DFT results

PBEsol run on ZrHfGe₂O₈ (C2, No. 5), Ga dopant on a Ge site (Ga_Ge) (site 1 of 2), 1 in 4 (remark: doubtful: it relaxed to a cell whose proportions differ from the given one's by over 8%) finished: substitution energy = 1.62 eV
r2SCAN+D3(BJ) run on ordered Sc₀.₅In₀.₅N(112̄0) (R3̄m, No. 166), 14.8 Å film finished: surface energy = 2.61 J/m2
PBE run on ordered Al₀.₇₅In₀.₂₅ (I4/mmm, No. 139) finished: density of states within about 0.2 eV of the Fermi level = 0.418 states/eV per atom, mean Fermi velocity = 14.26 10⁵ m/s
PBE0 run on ordered Sc₀.₇₅Al₀.₂₅N (R3̄m, No. 166), neutral vacant Al site (Va_Al), 32-atom cell (remark: doubtful: the moment doesn't fit the electron count, so bands are partly filled on this k-mesh) finished: calculated widest gap near the Fermi level = 1.032 eV, calculated gap between filled and empty levels = 0.000 eV, net spin moment of the cell = 1.75 μB, largest spin moment on one atom = 0.283 μB
SevenNet-l3i5 (machine-learned potential) run on Cd4Te3Se (P-43m) finished: energy of formation = -0.50 eV/atom
r2SCAN run on rhombohedral Al₄C₃, neutral vacant C site (Va_C) (5-fold site), 28-atom cell finished: calculated widest gap near the Fermi level = 1.385 eV, calculated gap between filled and empty levels = 0.035 eV; vs observed: undoped Al4C3 (R-3m): band gap = 2.0 eV (approximate value)
PBEsol run on InScO₃ (R32, No. 155), neutral vacant In site (Va_In), 40-atom cell, from the pure elements finished: defect formation energy = 8.39 eV
LDA run on AlBN₂(112̄0) (P3m1, No. 156), 4.3 Å film finished: electron affinity = 3.45 eV
MS2 run on antifluorite Li₂Se, I dopant on a Se site (I_Se), 1 in 16 (remark: doubtful: it includes the strain energy of another functional's geometry) finished: substitution energy = 2.58 eV
PBEsol run on tetragonal ZrSrO₃ finished: lattice constant a = 5.744 Å, lattice constant c = 8.332 Å, density = 5.481 g/cm³, mean distance to the nearest neighbour = 2.187 Å, mean distance from Zr to its 6 nearest neighbours = 2.087 Å; vs observed: a = 5.85, c = 8.295 Å (tetragonal, high-temperature form, above 900 C), density = 5.3 g/cm³ (tetragonal perovskite, 1173 K, theoretical density)
r2SCAN run on TiTaO4 (I41md), (110) surface, 4.8 Å film finished: electron affinity = 4.05 eV
vdW-DF-cx run on Hf5Zr (P-6m2), (11-20) surface, 9.5 Å film (remark: doubtful) finished: density of states within about 0.2 eV of the Fermi level = 0.756 states/eV per atom
r2SCAN run on strontianite (SrCO₃) (Pnma, No. 62), (010) face, 10.3 Å film finished: ionization energy = 6.32 eV
HSE03 run on CsCNS (Pnma), B substituting for C, 25% B finished: calculated widest gap near the Fermi level = 3.586 eV, calculated gap between filled and empty levels = 1.111 eV, net spin moment of the cell = 1 μB, largest spin moment on one atom = 0.449 μB
mBJ run on ZnCd₄MgSe₆ (Cm, No. 8), neutral vacant Se site (Va_Se) (site 5 of 6), 36-atom cell finished: calculated widest gap near the Fermi level = 2.435 eV, calculated gap between filled and empty levels = 2.435 eV
r2SCAN0 run on HfZrSi2O8 (I-4m2) finished: calculated widest gap near the Fermi level = 7.833 eV, calculated gap between filled and empty levels = 7.833 eV
PBE run on Ta₄Si₃C (Pm3̄m, No. 221) finished: density of states within about 0.4 eV of the Fermi level = 0.528 states/eV per atom, shear modulus (Hill average) = 89.43 GPa, Young's modulus (Hill average) = 230.6 GPa, highest zone-centre vibration of the computed cell = 429.6 cm⁻¹, Poisson's ratio (Hill average) = 0.289, longitudinal speed of sound in a polycrystal = 5.263 km/s
PBE run on ordered HfSe₁.₅S₀.₅, isolated sheet finished: electron affinity = 5.03 eV
r2SCAN run on PbClI (Pnma, No. 62), Te dopant on a Cl site (Te_Cl), 1 in 8 finished: net spin moment of the cell = 1 μB, largest spin moment on one atom = 0.374 μB
PBE run on ordered Hf₀.₈Zr₀.₂C(110) (C2/m, No. 12), 9.3 Å film finished: work function = 3.64 eV
RPBE run on MoSi₅C₆ (Cm, No. 8) finished: density of states within about 0.4 eV of the Fermi level = 0.265 states/eV per atom
MACE-MPA-0 (machine-learned potential) run on RhLaSb (P6̄2m, No. 189) finished: energy of formation = -0.97 eV/atom
PBEsol run on Cs2PbSnCl6 (Fm-3m) finished: mean electron mass = 0.20 m_e
rev-vdW-DF2 run on GeSb₂S₂Te₂ (R3m, No. 160), isolated sheet, 1 layer finished: mean distance to the nearest neighbour = 2.795 Å, height between the outermost atoms = 10.40 Å, lattice constant a = 4.067 Å